{"compound": "GaB2P3", "space_group": "Imm2", "system": "(100) face, 8.4 Å film", "method": "HSE06", "electron affinity (EA) [eV]": 4.55}
{"compound": "Ag2Se", "space_group": "Pnma", "system": "(010) surface, 9.6 Å film", "method": "HISS+SOC", "electron affinity (EA) [eV]": 4.35}
{"compound": "OsBaF6", "space_group": "R-3", "system": "(11-20) face, 3.7 Å film", "method": "r²SCAN", "electron affinity (EA) [eV]": 4.52}
{"compound": "Al2GaBN4", "space_group": "I-4", "system": "(100) face, 10.6 Å film", "method": "HSE06", "remark": "doubtful: a missing or small moment may come from starting with too little spin, or none", "electron affinity (EA) [eV]": 5.73}
{"compound": "CdZnTe2", "space_group": "Pmc21", "system": "(110) surface, 7.7 Å film", "method": "HSE12s", "electron affinity (EA) [eV]": 3.44}
{"compound": "CrPO5", "space_group": "P4/n", "system": "sheet, 1 layer", "method": "LDA", "electron affinity (EA) [eV]": 5.93}
{"compound": "FeLaBaO4", "space_group": "I4mm", "system": "(100) face, 3.8 Å film", "method": "HISS", "remark": "doubtful: this k-mesh is coarse for a metal", "electron affinity (EA) [eV]": 1.47}
{"compound": "Pb3S2Se", "space_group": "Immm", "system": "(001) surface, 12.7 Å film", "method": "LDA", "electron affinity (EA) [eV]": 3.79}